First-principles data

1. gaseous TaF5(PH3)⁻, doublet, anion of: pentafluoro(phosphine)tantalum: ωB97X-D3(BJ) maximum F–Ta–P valence angle 179 degrees